Relaxed structures from a DFT study of a neutral P atom on C's site in H-covered diamond(110)

They can include metastable forms and reference structures, such as a clean host or a free molecule. Learned potentials proposed many of the starting structures, and made any amorphous part.

A slab (C191H48P, net moment 1 μB), relaxed in r2SCAN+rVV10 with the first 48 atoms held:
240
Lattice="10.0618 0 0 0 10.6722 0 0 0 22.5" pbc="T T F"
H 0 0.266 6
H 2.515 0.266 6
H 5.031 0.266 6
H 7.546 0.266 6
H 1.258 2.402 6
H 3.773 2.402 6
H 6.289 2.402 6
H 8.804 2.402 6
H 0 3.823 6
H 2.515 3.823 6
H 5.031 3.823 6
H 7.546 3.823 6
H 1.258 5.96 6
H 3.773 5.96 6
H 6.289 5.96 6
H 8.804 5.96 6
H 0 7.381 6
H 2.515 7.381 6
H 5.031 7.381 6
H 7.546 7.381 6
H 1.258 9.517 6
H 3.773 9.517 6
H 6.289 9.517 6
H 8.804 9.517 6
C 0 0.889 6.882
C 2.515 0.889 6.882
C 5.031 0.889 6.882
C 7.546 0.889 6.882
C 1.258 1.779 6.882
C 3.773 1.779 6.882
C 6.289 1.779 6.882
C 8.804 1.779 6.882
C 0 4.447 6.882
C 2.515 4.447 6.882
C 5.031 4.447 6.882
C 7.546 4.447 6.882
C 1.258 5.336 6.882
C 3.773 5.336 6.882
C 6.289 5.336 6.882
C 8.804 5.336 6.882
C 0 8.004 6.882
C 2.515 8.004 6.882
C 5.031 8.004 6.882
C 7.546 8.004 6.882
C 1.258 8.893 6.882
C 3.773 8.893 6.882
C 6.289 8.893 6.882
C 8.804 8.893 6.882
C 1.258 2.67 8.125
C 3.773 2.67 8.127
C 6.288 2.67 8.127
C 8.804 2.67 8.125
C 0 3.555 8.125
C 2.516 3.555 8.126
C 5.031 3.555 8.127
C 7.546 3.555 8.126
C 1.258 6.227 8.125
C 3.773 6.227 8.125
C 6.288 6.227 8.125
C 8.804 6.227 8.125
C 0 7.113 8.125
C 2.516 7.113 8.125
C 5.031 7.113 8.125
C 7.546 7.113 8.125
C 1.258 9.785 8.125
C 3.773 9.785 8.126
C 6.288 9.785 8.126
C 8.804 9.785 8.125
C 0 10.67 8.125
C 2.516 10.671 8.125
C 5.031 10.671 8.126
C 7.546 10.671 8.125
C 0 0.889 9.382
C 2.516 0.89 9.384
C 5.031 0.89 9.386
C 7.546 0.89 9.384
C 1.258 1.779 9.383
C 3.774 1.779 9.387
C 6.288 1.779 9.387
C 8.804 1.779 9.383
C 0 4.446 9.383
C 2.516 4.446 9.384
C 5.031 4.446 9.386
C 7.546 4.446 9.384
C 1.258 5.336 9.383
C 3.774 5.336 9.384
C 6.288 5.336 9.384
C 8.804 5.336 9.383
C 0 8.004 9.382
C 2.516 8.004 9.383
C 5.031 8.004 9.384
C 7.546 8.004 9.383
C 1.258 8.894 9.382
C 3.774 8.894 9.384
C 6.288 8.894 9.384
C 8.804 8.894 9.382
C 0 0 10.638
C 2.516 0.001 10.641
C 5.031 0.002 10.645
C 7.546 0.001 10.641
C 1.258 2.668 10.64
C 3.774 2.668 10.647
C 6.288 2.668 10.647
C 8.804 2.668 10.64
C 0 3.557 10.639
C 2.516 3.557 10.643
C 5.031 3.557 10.647
C 7.546 3.557 10.643
C 1.258 6.225 10.64
C 3.774 6.225 10.641
C 6.288 6.225 10.641
C 8.803 6.225 10.64
C 0 7.114 10.639
C 2.516 7.115 10.64
C 5.031 7.115 10.642
C 7.546 7.115 10.64
C 1.258 9.783 10.639
C 3.774 9.784 10.642
C 6.288 9.784 10.642
C 8.804 9.783 10.639
C 0 0.888 11.896
C 2.516 0.89 11.901
C 5.031 0.892 11.907
C 7.546 0.89 11.901
C 1.258 1.778 11.897
C 3.774 1.78 11.909
C 6.288 1.78 11.909
C 8.804 1.778 11.897
C 0 4.446 11.896
C 2.516 4.446 11.901
C 5.031 4.446 11.907
C 7.546 4.446 11.901
C 1.258 5.335 11.897
C 3.773 5.336 11.901
C 6.289 5.336 11.901
C 8.803 5.335 11.897
C 0 8.003 11.894
C 2.515 8.006 11.896
C 5.031 8.005 11.899
C 7.546 8.006 11.896
C 1.257 8.892 11.894
C 3.774 8.895 11.899
C 6.288 8.895 11.899
C 8.804 8.892 11.894
C 1.256 9.778 13.15
C 8.805 9.778 13.15
C 0 10.668 13.149
C 5.031 0.006 13.165
C 1.256 2.665 13.154
C 3.772 2.67 13.176
C 6.29 2.67 13.176
C 8.806 2.665 13.154
C 0 3.558 13.152
C 2.514 3.557 13.162
C 5.031 3.557 13.183
C 7.548 3.557 13.162
C 1.258 6.225 13.152
C 3.769 6.23 13.153
C 6.293 6.23 13.153
C 8.804 6.225 13.152
C 0 7.113 13.151
C 2.514 7.118 13.152
C 5.031 7.116 13.156
C 7.547 7.118 13.152
C 3.774 9.784 13.159
C 6.288 9.784 13.159
C 2.513 10.669 13.155
C 7.549 10.669 13.155
C 0 0.883 14.408
C 2.507 0.881 14.416
C 5.031 0.898 14.437
C 7.555 0.881 14.416
C 1.25 1.769 14.41
C 3.761 1.772 14.436
C 6.3 1.772 14.436
C 8.812 1.769 14.41
C 2.51 4.448 14.42
C 7.552 4.447 14.42
C 0 4.454 14.408
C 5.031 4.49 14.411
C 1.257 5.336 14.413
C 3.768 5.343 14.416
C 6.293 5.343 14.416
C 8.805 5.336 14.413
C 0 8.002 14.408
C 2.514 8.008 14.412
C 5.031 8.008 14.417
C 7.548 8.008 14.412
C 1.255 8.885 14.407
C 3.774 8.891 14.417
C 6.288 8.891 14.417
C 8.807 8.885 14.407
C 1.225 2.684 15.635
C 8.837 2.684 15.635
C 0 3.542 15.632
C 1.256 6.247 15.644
C 8.806 6.247 15.644
C 3.767 6.253 15.645
C 6.295 6.253 15.645
C 0 7.098 15.642
C 2.511 7.103 15.645
C 5.031 7.1 15.649
C 7.55 7.103 15.645
C 1.252 9.786 15.638
C 8.81 9.786 15.638
C 0 10.643 15.639
C 2.504 10.636 15.645
C 7.558 10.636 15.645
C 3.638 2.599 15.722
C 6.424 2.599 15.722
C 2.459 3.533 15.654
C 7.603 3.533 15.654
C 3.772 9.798 15.652
C 6.29 9.798 15.652
C 5.031 10.656 15.661
P 5.031 3.602 16.128
H 2.478 0.543 16.569
H 7.584 0.543 16.569
H 0 0.563 16.557
H 5.031 0.583 16.579
H 3.491 1.947 16.578
H 6.571 1.947 16.578
H 1.221 2.092 16.554
H 8.841 2.092 16.554
H 0 4.133 16.552
H 2.441 4.127 16.573
H 7.621 4.127 16.573
H 3.773 5.646 16.557
H 6.289 5.646 16.557
H 1.255 5.653 16.562
H 8.807 5.653 16.562
H 0 7.695 16.556
H 2.508 7.7 16.56
H 5.031 7.696 16.565
H 7.553 7.7 16.56
H 1.248 9.189 16.552
H 3.771 9.199 16.566
H 6.291 9.199 16.566
H 8.814 9.189 16.552
H 5.031 3.281 17.66

A slab (C191H48P, net moment 1 μB), relaxed in r2SCAN+rVV10 with the first 48 atoms held:
240
Lattice="10.0618 0 0 0 10.6722 0 0 0 22.5" pbc="T T F"
H 0 0.266 6
H 2.515 0.266 6
H 5.031 0.266 6
H 7.546 0.266 6
H 1.258 2.402 6
H 3.773 2.402 6
H 6.289 2.402 6
H 8.804 2.402 6
H 0 3.823 6
H 2.515 3.823 6
H 5.031 3.823 6
H 7.546 3.823 6
H 1.258 5.96 6
H 3.773 5.96 6
H 6.289 5.96 6
H 8.804 5.96 6
H 0 7.381 6
H 2.515 7.381 6
H 5.031 7.381 6
H 7.546 7.381 6
H 1.258 9.517 6
H 3.773 9.517 6
H 6.289 9.517 6
H 8.804 9.517 6
C 0 0.889 6.882
C 2.515 0.889 6.882
C 5.031 0.889 6.882
C 7.546 0.889 6.882
C 1.258 1.779 6.882
C 3.773 1.779 6.882
C 6.289 1.779 6.882
C 8.804 1.779 6.882
C 0 4.447 6.882
C 2.515 4.447 6.882
C 5.031 4.447 6.882
C 7.546 4.447 6.882
C 1.258 5.336 6.882
C 3.773 5.336 6.882
C 6.289 5.336 6.882
C 8.804 5.336 6.882
C 0 8.004 6.882
C 2.515 8.004 6.882
C 5.031 8.004 6.882
C 7.546 8.004 6.882
C 1.258 8.893 6.882
C 3.773 8.893 6.882
C 6.289 8.893 6.882
C 8.804 8.893 6.882
C 1.258 2.67 8.126
C 3.773 2.67 8.125
C 6.289 2.67 8.126
C 8.804 2.67 8.126
C 0 3.556 8.126
C 2.515 3.556 8.126
C 5.031 3.556 8.124
C 7.546 3.556 8.126
C 1.258 6.227 8.126
C 3.773 6.227 8.126
C 6.289 6.227 8.126
C 8.804 6.227 8.126
C 0 7.113 8.125
C 2.515 7.113 8.126
C 5.031 7.113 8.127
C 7.547 7.113 8.126
C 1.258 9.785 8.125
C 3.773 9.784 8.126
C 6.289 9.784 8.126
C 8.804 9.784 8.125
C 0 10.671 8.125
C 2.515 10.67 8.125
C 5.031 10.67 8.126
C 7.547 10.67 8.125
C 0 0.89 9.383
C 2.515 0.889 9.383
C 5.031 0.889 9.384
C 7.547 0.889 9.383
C 1.258 1.78 9.384
C 3.772 1.778 9.383
C 6.289 1.778 9.383
C 8.804 1.78 9.384
C 0 4.447 9.385
C 2.515 4.447 9.386
C 5.031 4.447 9.381
C 7.547 4.447 9.386
C 1.258 5.337 9.385
C 3.773 5.336 9.386
C 6.289 5.336 9.386
C 8.804 5.337 9.385
C 0 8.003 9.383
C 2.515 8.004 9.384
C 5.031 8.004 9.386
C 7.547 8.004 9.384
C 1.257 8.893 9.383
C 3.773 8.893 9.385
C 6.289 8.893 9.385
C 8.805 8.893 9.383
C 0 0.002 10.639
C 1.257 2.669 10.643
C 3.77 2.666 10.642
C 6.292 2.666 10.642
C 8.805 2.669 10.643
C 0 3.559 10.643
C 2.514 3.558 10.644
C 5.031 3.556 10.634
C 7.547 3.558 10.644
C 1.257 6.226 10.643
C 3.773 6.227 10.646
C 6.289 6.227 10.646
C 8.805 6.226 10.643
C 0 7.116 10.642
C 2.514 7.117 10.644
C 5.031 7.115 10.646
C 7.548 7.117 10.644
C 1.255 9.783 10.639
C 3.772 9.782 10.641
C 6.289 9.782 10.641
C 8.806 9.783 10.639
C 2.512 10.67 10.639
C 5.031 10.67 10.641
C 7.549 10.67 10.639
C 0 0.892 11.899
C 2.51 0.883 11.896
C 5.031 0.883 11.9
C 7.552 0.883 11.896
C 1.256 1.78 11.9
C 3.763 1.764 11.895
C 6.299 1.764 11.895
C 8.805 1.78 11.9
C 0 4.448 11.903
C 2.512 4.447 11.905
C 5.031 4.445 11.889
C 7.549 4.447 11.905
C 1.256 5.339 11.904
C 3.768 5.337 11.908
C 6.294 5.337 11.908
C 8.806 5.339 11.904
C 0 8.006 11.898
C 2.51 8.012 11.898
C 5.031 8.007 11.903
C 7.552 8.012 11.898
C 1.255 8.898 11.897
C 3.772 8.896 11.901
C 6.29 8.896 11.901
C 8.807 8.898 11.897
C 5.031 3.478 13.092
C 0 0.005 13.155
C 2.512 -0.001 13.157
C 7.55 -0.001 13.157
C 3.754 2.638 13.153
C 6.308 2.638 13.153
C 1.255 2.667 13.162
C 8.807 2.667 13.162
C 0 3.562 13.163
C 2.509 3.56 13.164
C 7.553 3.56 13.164
C 1.253 6.229 13.162
C 8.809 6.229 13.162
C 3.755 6.251 13.158
C 6.307 6.251 13.158
C 0 7.12 13.159
C 2.503 7.133 13.157
C 5.031 7.126 13.169
C 7.559 7.133 13.157
C 1.254 9.785 13.155
C 3.771 9.784 13.16
C 6.29 9.784 13.16
C 8.808 9.785 13.155
C 5.031 10.671 13.16
C 0 0.894 14.419
C 2.508 0.884 14.422
C 5.031 0.883 14.426
C 7.554 0.884 14.422
C 1.255 1.776 14.423
C 3.767 1.758 14.431
C 6.295 1.758 14.431
C 8.807 1.776 14.423
C 0 4.454 14.429
C 2.475 4.453 14.441
C 7.587 4.454 14.441
C 1.238 5.34 14.432
C 8.823 5.34 14.432
C 0 8.012 14.418
C 2.507 8.023 14.423
C 5.031 8.02 14.427
C 7.555 8.023 14.423
C 1.252 8.899 14.416
C 3.77 8.899 14.423
C 6.292 8.899 14.423
C 8.81 8.899 14.416
P 5.031 4.431 14.538
C 3.654 5.423 14.456
C 6.408 5.422 14.456
C 1.25 9.801 15.648
C 8.812 9.802 15.648
C 0 10.659 15.649
C 3.726 2.611 15.712
C 6.336 2.611 15.712
C 1.247 2.681 15.66
C 8.815 2.681 15.66
C 0 3.542 15.659
C 2.501 3.532 15.677
C 7.56 3.532 15.677
C 1.249 6.258 15.665
C 3.739 6.306 15.702
C 6.322 6.306 15.702
C 8.812 6.258 15.665
C 0 7.111 15.657
C 2.487 7.143 15.677
C 5.031 7.132 15.673
C 7.574 7.143 15.677
C 3.77 9.802 15.657
C 6.292 9.802 15.658
C 2.507 10.647 15.654
C 7.555 10.647 15.654
C 5.031 10.653 15.66
C 5.031 3.378 15.914
H 0 0.576 16.569
H 2.491 0.557 16.577
H 5.031 0.574 16.579
H 7.571 0.557 16.577
H 3.608 1.974 16.588
H 6.454 1.974 16.588
H 1.241 2.087 16.576
H 8.821 2.087 16.576
H 0 4.13 16.58
H 2.502 4.118 16.601
H 7.56 4.118 16.601
H 1.251 5.67 16.586
H 3.742 5.697 16.614
H 6.32 5.697 16.614
H 8.811 5.67 16.586
H 0 7.708 16.571
H 2.454 7.749 16.583
H 5.031 7.734 16.582
H 7.608 7.748 16.583
H 1.241 9.211 16.566
H 3.769 9.211 16.576
H 6.293 9.21 16.576
H 8.82 9.212 16.566
H 5.031 3.903 16.88

A slab (C191H48P, net moment 1 μB), relaxed in r2SCAN+rVV10 with the first 48 atoms held:
240
Lattice="10.0618 0 0 0 10.6722 0 0 0 22.5" pbc="T T F"
H 0 0.266 6
H 2.515 0.266 6
H 5.031 0.266 6
H 7.546 0.266 6
H 1.258 2.402 6
H 3.773 2.402 6
H 6.289 2.402 6
H 8.804 2.402 6
H 0 3.823 6
H 2.515 3.823 6
H 5.031 3.823 6
H 7.546 3.823 6
H 1.258 5.96 6
H 3.773 5.96 6
H 6.289 5.96 6
H 8.804 5.96 6
H 0 7.381 6
H 2.515 7.381 6
H 5.031 7.381 6
H 7.546 7.381 6
H 1.258 9.517 6
H 3.773 9.517 6
H 6.289 9.517 6
H 8.804 9.517 6
C 0 0.889 6.882
C 2.515 0.889 6.882
C 5.031 0.889 6.882
C 7.546 0.889 6.882
C 1.258 1.779 6.882
C 3.773 1.779 6.882
C 6.289 1.779 6.882
C 8.804 1.779 6.882
C 0 4.447 6.882
C 2.515 4.447 6.882
C 5.031 4.447 6.882
C 7.546 4.447 6.882
C 1.258 5.336 6.882
C 3.773 5.336 6.882
C 6.289 5.336 6.882
C 8.804 5.336 6.882
C 0 8.004 6.882
C 2.515 8.004 6.882
C 5.031 8.004 6.882
C 7.546 8.004 6.882
C 1.258 8.893 6.882
C 3.773 8.893 6.882
C 6.289 8.893 6.882
C 8.804 8.893 6.882
C 1.257 2.669 8.127
C 3.772 2.669 8.125
C 6.29 2.669 8.125
C 8.805 2.669 8.127
C 0 3.556 8.127
C 2.515 3.555 8.126
C 5.031 3.556 8.119
C 7.547 3.555 8.126
C 1.257 6.227 8.126
C 3.772 6.229 8.125
C 6.29 6.229 8.125
C 8.805 6.227 8.126
C 0 7.112 8.126
C 2.514 7.114 8.126
C 5.031 7.114 8.126
C 7.548 7.114 8.126
C 1.257 9.785 8.126
C 3.773 9.785 8.127
C 6.289 9.785 8.127
C 8.805 9.785 8.126
C 0 10.671 8.126
C 2.515 10.67 8.126
C 5.031 10.67 8.127
C 7.547 10.67 8.126
C 0 0.887 9.386
C 2.513 0.886 9.386
C 5.031 0.887 9.388
C 7.549 0.886 9.386
C 1.257 1.778 9.386
C 3.771 1.776 9.385
C 6.291 1.776 9.385
C 8.805 1.777 9.386
C 0 4.446 9.387
C 2.513 4.447 9.385
C 5.031 4.448 9.367
C 7.548 4.447 9.385
C 1.257 5.337 9.386
C 3.77 5.339 9.382
C 6.292 5.34 9.382
C 8.805 5.337 9.386
C 0 8.002 9.384
C 2.512 8.007 9.383
C 5.031 8.007 9.385
C 7.55 8.007 9.384
C 1.255 8.893 9.383
C 3.772 8.894 9.385
C 6.29 8.894 9.385
C 8.807 8.893 9.383
C 1.255 2.665 10.646
C 3.766 2.666 10.642
C 6.296 2.666 10.642
C 8.807 2.665 10.646
C 0 3.557 10.647
C 2.511 3.557 10.645
C 5.031 3.559 10.612
C 7.551 3.557 10.645
C 1.256 6.226 10.645
C 3.762 6.243 10.636
C 6.3 6.243 10.636
C 8.806 6.226 10.645
C 0 7.114 10.645
C 2.509 7.123 10.641
C 5.031 7.123 10.644
C 7.553 7.123 10.641
C 1.254 9.776 10.643
C 3.771 9.779 10.646
C 6.291 9.779 10.646
C 8.808 9.776 10.643
C 0 10.669 10.645
C 2.509 10.662 10.642
C 5.031 10.667 10.645
C 7.553 10.662 10.642
C 5.031 4.532 11.799
C 0 0.884 11.906
C 2.502 0.869 11.898
C 5.031 0.876 11.909
C 7.56 0.869 11.898
C 3.75 1.747 11.893
C 6.311 1.747 11.892
C 1.252 1.774 11.906
C 8.81 1.774 11.906
C 0 4.445 11.908
C 2.507 4.447 11.904
C 7.554 4.447 11.904
C 1.254 5.338 11.907
C 8.807 5.338 11.907
C 3.753 5.368 11.89
C 6.309 5.368 11.89
C 0 8 11.906
C 2.513 8.005 11.907
C 5.031 8.006 11.908
C 7.548 8.005 11.907
C 1.255 8.891 11.907
C 3.772 8.893 11.908
C 6.29 8.893 11.908
C 8.806 8.891 11.907
C 3.653 2.579 13.178
C 6.409 2.579 13.178
C 1.238 2.663 13.172
C 8.824 2.663 13.172
C 0 3.556 13.171
C 2.475 3.555 13.175
P 5.031 3.563 13.197
C 7.587 3.555 13.175
C 1.257 6.223 13.17
C 3.772 6.235 13.177
C 6.29 6.235 13.177
C 8.805 6.223 13.17
C 0 7.113 13.168
C 2.512 7.119 13.171
C 5.031 7.121 13.173
C 7.55 7.119 13.171
C 1.254 9.777 13.167
C 3.771 9.778 13.169
C 6.291 9.778 13.169
C 8.808 9.777 13.167
C 0 10.67 13.168
C 2.51 10.663 13.17
C 5.031 10.665 13.171
C 7.552 10.663 13.17
C 0 0.884 14.435
C 2.5 0.868 14.45
C 5.031 0.876 14.44
C 7.562 0.868 14.45
C 1.251 1.769 14.439
C 8.811 1.769 14.439
C 0 4.449 14.437
C 1.254 5.336 14.438
C 8.808 5.336 14.438
C 0 8.003 14.428
C 2.51 8.011 14.432
C 5.031 8.012 14.435
C 7.551 8.011 14.432
C 1.253 8.888 14.429
C 3.771 8.891 14.433
C 6.291 8.891 14.433
C 8.809 8.888 14.429
C 3.749 1.74 14.463
C 6.313 1.74 14.463
C 2.507 4.451 14.45
C 7.555 4.451 14.45
C 3.752 5.368 14.477
C 6.31 5.368 14.477
C 5.031 4.535 14.601
C 1.252 2.68 15.671
C 3.759 2.673 15.692
C 6.302 2.673 15.692
C 8.81 2.68 15.671
C 0 3.538 15.669
C 2.507 3.536 15.679
C 7.555 3.536 15.679
C 1.254 6.249 15.669
C 8.807 6.249 15.669
C 3.756 6.28 15.696
C 6.306 6.28 15.696
C 0 7.099 15.664
C 2.5 7.12 15.676
C 5.031 7.119 15.679
C 7.561 7.12 15.676
C 1.25 9.787 15.667
C 3.77 9.792 15.669
C 6.292 9.792 15.669
C 8.812 9.787 15.667
C 0 10.647 15.666
C 2.505 10.635 15.677
C 5.031 10.643 15.673
C 7.557 10.635 15.677
C 5.031 3.526 15.761
H 0 0.566 16.585
H 2.501 0.555 16.595
H 5.031 0.566 16.59
H 7.561 0.556 16.595
H 1.249 2.089 16.589
H 3.738 2.073 16.604
H 6.324 2.073 16.604
H 8.813 2.089 16.589
H 0 4.131 16.587
H 2.504 4.127 16.598
H 7.558 4.127 16.598
H 1.255 5.658 16.588
H 3.758 5.682 16.613
H 6.304 5.682 16.613
H 8.806 5.658 16.588
H 0 7.693 16.58
H 2.479 7.721 16.587
H 5.031 7.722 16.589
H 7.583 7.721 16.587
H 1.238 9.192 16.582
H 3.773 9.197 16.584
H 6.288 9.196 16.584
H 8.823 9.192 16.582
H 5.031 4.049 16.723

A slab (C191H48P, net moment 1 μB), relaxed in r2SCAN+rVV10 with the first 48 atoms held:
240
Lattice="10.0618 0 0 0 10.6722 0 0 0 22.5" pbc="T T F"
H 0 0.266 6
H 2.515 0.266 6
H 5.031 0.266 6
H 7.546 0.266 6
H 1.258 2.402 6
H 3.773 2.402 6
H 6.289 2.402 6
H 8.804 2.402 6
H 0 3.823 6
H 2.515 3.823 6
H 5.031 3.823 6
H 7.546 3.823 6
H 1.258 5.96 6
H 3.773 5.96 6
H 6.289 5.96 6
H 8.804 5.96 6
H 0 7.381 6
H 2.515 7.381 6
H 5.031 7.381 6
H 7.546 7.381 6
H 1.258 9.517 6
H 3.773 9.517 6
H 6.289 9.517 6
H 8.804 9.517 6
C 0 0.889 6.882
C 2.515 0.889 6.882
C 5.031 0.889 6.882
C 7.546 0.889 6.882
C 1.258 1.779 6.882
C 3.773 1.779 6.882
C 6.289 1.779 6.882
C 8.804 1.779 6.882
C 0 4.447 6.882
C 2.515 4.447 6.882
C 5.031 4.447 6.882
C 7.546 4.447 6.882
C 1.258 5.336 6.882
C 3.773 5.336 6.882
C 6.289 5.336 6.882
C 8.804 5.336 6.882
C 0 8.004 6.882
C 2.515 8.004 6.882
C 5.031 8.004 6.882
C 7.546 8.004 6.882
C 1.258 8.893 6.882
C 3.773 8.893 6.882
C 6.289 8.893 6.882
C 8.804 8.893 6.882
C 0 0 8.126
C 1.256 2.669 8.128
C 3.77 2.667 8.124
C 6.292 2.667 8.124
C 8.805 2.669 8.128
C 0 3.556 8.128
C 2.513 3.555 8.126
C 5.031 3.553 8.109
C 7.549 3.555 8.126
C 1.257 6.228 8.127
C 3.771 6.23 8.126
C 6.291 6.23 8.126
C 8.805 6.228 8.127
C 0 7.115 8.128
C 2.513 7.116 8.127
C 5.031 7.115 8.129
C 7.549 7.116 8.127
C 1.255 9.785 8.125
C 3.772 9.784 8.127
C 6.29 9.784 8.127
C 8.807 9.785 8.125
C 2.512 10.667 8.125
C 5.031 10.668 8.126
C 7.55 10.667 8.125
C 0 0.889 9.389
C 2.509 0.88 9.384
C 5.031 0.881 9.387
C 7.553 0.88 9.384
C 1.256 1.777 9.388
C 3.761 1.76 9.378
C 6.301 1.76 9.378
C 8.806 1.777 9.388
C 0 4.447 9.389
C 2.511 4.447 9.387
C 5.031 4.445 9.351
C 7.551 4.447 9.387
C 1.255 5.339 9.389
C 3.766 5.339 9.384
C 6.296 5.339 9.384
C 8.807 5.339 9.389
C 0 8.008 9.388
C 2.508 8.015 9.384
C 5.031 8.01 9.388
C 7.554 8.015 9.384
C 1.254 8.9 9.386
C 3.771 8.898 9.389
C 6.291 8.898 9.389
C 8.808 8.9 9.386
C 5.031 3.471 10.535
C 3.752 2.636 10.63
C 6.309 2.636 10.63
C 2.507 3.557 10.646
C 7.555 3.557 10.646
C 1.252 6.231 10.648
C 8.81 6.231 10.648
C 3.749 6.259 10.633
C 6.312 6.259 10.633
C 0 7.121 10.649
C 2.501 7.136 10.64
C 7.561 7.136 10.64
C 0 0.003 10.651
C 1.254 2.665 10.65
C 8.808 2.665 10.65
C 0 3.559 10.65
C 5.031 7.129 10.651
C 1.255 9.785 10.651
C 3.772 9.784 10.651
C 6.29 9.784 10.651
C 8.807 9.785 10.651
C 2.513 10.671 10.651
C 5.031 10.67 10.651
C 7.549 10.671 10.651
C 0 0.89 11.914
C 2.512 0.885 11.915
C 5.031 0.882 11.916
C 7.55 0.885 11.915
C 1.257 1.78 11.914
C 3.771 1.767 11.917
C 6.291 1.767 11.917
C 8.805 1.78 11.914
C 0 4.448 11.914
C 2.474 4.45 11.915
P 5.031 4.446 11.922
C 7.588 4.45 11.915
C 1.238 5.34 11.914
C 8.824 5.34 11.914
C 3.652 5.425 11.916
C 6.41 5.425 11.916
C 0 8.007 11.913
C 2.51 8.014 11.914
C 5.031 8.012 11.915
C 7.551 8.014 11.914
C 1.255 8.9 11.914
C 3.771 8.899 11.914
C 6.291 8.899 11.914
C 8.807 8.9 11.914
C 0 0.004 13.175
C 2.513 -0.001 13.178
C 7.549 -0.001 13.178
C 3.752 2.635 13.206
C 6.309 2.635 13.206
C 1.254 2.665 13.178
C 8.808 2.665 13.178
C 0 3.559 13.177
C 2.507 3.558 13.186
C 7.555 3.558 13.186
C 1.252 6.23 13.18
C 8.81 6.23 13.18
C 3.75 6.258 13.199
C 6.312 6.258 13.199
C 0 7.122 13.177
C 2.501 7.137 13.189
C 5.031 7.129 13.179
C 7.561 7.137 13.189
C 1.255 9.785 13.176
C 3.772 9.783 13.177
C 6.29 9.783 13.177
C 8.807 9.785 13.176
C 5.031 10.671 13.179
C 5.031 3.473 13.311
C 0 0.892 14.44
C 2.508 0.882 14.449
C 5.031 0.883 14.448
C 7.554 0.882 14.449
C 1.255 1.774 14.443
C 8.806 1.774 14.443
C 0 4.451 14.441
C 2.511 4.45 14.448
C 7.551 4.45 14.448
C 1.255 5.337 14.442
C 8.807 5.337 14.442
C 0 8.011 14.44
C 2.507 8.019 14.446
C 5.031 8.014 14.443
C 7.554 8.019 14.446
C 1.253 8.897 14.442
C 3.771 8.895 14.441
C 6.291 8.895 14.441
C 8.809 8.897 14.442
C 3.761 1.756 14.461
C 6.301 1.756 14.461
C 5.031 4.448 14.504
C 3.766 5.336 14.456
C 6.296 5.336 14.457
C 1.255 2.685 15.674
C 3.765 2.677 15.692
C 6.297 2.677 15.692
C 8.807 2.685 15.674
C 0 3.541 15.672
C 2.511 3.538 15.68
C 5.031 3.53 15.727
C 7.551 3.538 15.68
C 1.256 6.247 15.674
C 8.806 6.247 15.674
C 3.769 6.252 15.682
C 6.293 6.252 15.682
C 0 7.101 15.672
C 2.51 7.105 15.676
C 5.031 7.103 15.674
C 7.552 7.104 15.676
C 1.252 9.8 15.676
C 3.771 9.798 15.676
C 6.291 9.798 15.676
C 8.81 9.8 15.676
C 2.51 10.648 15.679
C 5.031 10.649 15.679
C 7.552 10.648 15.679
C 0 10.658 15.675
H 0 0.58 16.591
H 2.51 0.569 16.596
H 5.031 0.571 16.596
H 7.552 0.569 16.596
H 1.252 2.092 16.591
H 3.749 2.083 16.608
H 6.313 2.083 16.608
H 8.81 2.092 16.591
H 0 4.133 16.59
H 2.507 4.133 16.597
H 7.555 4.133 16.597
H 1.255 5.654 16.591
H 3.77 5.661 16.6
H 6.292 5.661 16.601
H 8.807 5.654 16.591
H 0 7.693 16.589
H 2.507 7.695 16.594
H 5.031 7.698 16.59
H 7.555 7.695 16.594
H 1.246 9.204 16.591
H 3.771 9.201 16.591
H 6.291 9.201 16.591
H 8.816 9.204 16.592
H 5.031 4.098 16.66
